1. tetragonal intermetallic SrTa2Ir2 [I4/mmm, No. 139], (001) facet: r²SCAN specific surface energy 1.30 J/m^2
2. V2Au4C [P-3m1], no spin: r²SCAN mean atomic volume 14.7 Å^3/atom
3. monoclinic SbB3O6 [C2, No. 5]: r²SCAN electronic contribution to the dielectric constant from r2SCAN 3.25
4. trigonal AlSiO3 [P-31m, No. 162]: r²SCAN+rVV10 B_0 170 GPa
5. TiWNi6 [P-6m2], (0001) surface: r²SCAN (remark: on the TiNi3 side of (0001), with the saddle 0.50 eV below the gas) dissociative adsorption barrier of gas-phase H2O (r2SCAN) 0.00 eV
6. tetragonal Ga2SbAs [I-42d, No. 122], (102) facet: r²SCAN (remark: on (102), C next to Ga, H to As and Ga) dissociative adsorption barrier of gas-phase CH4 (r2SCAN) 1.831 eV, r2SCAN E_act for CH4_ads dissociation 1.92 eV, TS energy for CH4 bond scission calculated with the r2SCAN meta-GGA 1.83 eV
7. Nb4CrSi3 [I4/mcm], (211) surface: r²SCAN work function φ 3.68 eV
8. tetragonal zirconium ruthenium antimonide Zr5RuSb2 [I4/mcm, No. 140]: r²SCAN mean atomic volume 21.7 Å^3/atom